Simulation summary

Crystal  Case  Theory  Remark  Energy change on adsorption of the intact molecule (negative if bound) [eV]
amorphous SiO2 with a methylated surface, used as a model of SiOCH, having 2.8 Si-CH3 and 1.4 OH per square nanometer  methanesulfonic acid adsorbed, 1.45 nm² cell  HSE06-D3(BJ)//r2SCAN+rVV10  not checked against measurements; one patch of a glass that a learned potential made; the slab may have a lower form  -1.06